Q: What does DFT (LDA) give for MoCo3Si5 (P3m1)?
A: The density of electronic states g(E) within roughly 0.2 eV on either side of the Fermi level is 0.233 states/eV per atom.

Task: estimate the hybrid DFT (HSE06) result for tetragonal Ti₅CuAl₄ (P4/mmm, no. 123).
Answer: density of electronic states g(E) within roughly 0.2 eV on either side of the Fermi level 0.464 states/eV per atom

Task: estimate the DFT (PBEsol) result for tetragonal BaLaC (P4/nmm, no. 129) (at the lattice parameters of BaLaO) (remark: doubtful: it relaxed to a cell whose proportions differ from the given one's by over 8%).
Answer: density of electronic states g(E) within roughly 0.2 eV on either side of the Fermi level 1.033 states/eV per atom

Task: estimate the DFT (PBEsol) result for PtZn2Cu4 (R3m).
Answer: density of electronic states g(E) within roughly 0.2 eV on either side of the Fermi level 0.345 states/eV per atom

Task: estimate the hybrid DFT (HSE06) result for Hf4TiCr (Amm2).
Answer: density of electronic states g(E) within roughly 0.2 eV on either side of the Fermi level 0.822 states/eV per atom

Task: estimate the DFT (LDA) result for tetragonal Ba₂Ni₄Zn₃Ga (P-4m2, no. 115) (at the lattice parameters of Ba₂Au₄Zn₃Ga).
Answer: density of electronic states g(E) within roughly 0.2 eV on either side of the Fermi level 0.580 states/eV per atom

Q: What does DFT (LDA) give for ZrPt2Si2 (I4/mmm)?
A: The density of electronic states g(E) within roughly 0.2 eV on either side of the Fermi level is 0.655 states/eV per atom.

Task: estimate the rev-vdW-DF2 result for Sc6MgZnO2 (Fm-3m) (+0.8% biaxial strain in the (110) plane).
Answer: density of electronic states g(E) within roughly 0.2 eV on either side of the Fermi level 0.487 states/eV per atom

Task: estimate the DFT (r2SCAN) result for tetragonal MnMo (P4/nmm, no. 129) (at the lattice parameters of MnCr).
Answer: density of electronic states g(E) within roughly 0.2 eV on either side of the Fermi level 0.743 states/eV per atom, average band velocity magnitude at E_F 4.264 10⁵ m/s, spin polarization near the Fermi level 23.08 % and largest local magnetic moment (spin contribution) 1.744 Bohr magnetons

Task: estimate the r2SCAN+D4 result for In4AlN4Sb (R3m).
Answer: density of electronic states g(E) within roughly 0.2 eV on either side of the Fermi level 0.135 states/eV per atom

Q: What does HSE12 give for orthorhombic CaLaCo₂Si₄ (Amm2, no. 38)?
A: The density of electronic states g(E) within roughly 0.2 eV on either side of the Fermi level is 0.350 states/eV per atom.

Q: What does DFT (PBEsol) give for Rh2Pd2SbAs (P4mm) (-1% uniaxial strain along [110])?
A: The density of electronic states g(E) within roughly 0.2 eV on either side of the Fermi level is 0.154 states/eV per atom, the strain-induced change in total energy is 0.987 meV/atom and the uniaxial tensile stress (negative in compression) is -1.982 GPa.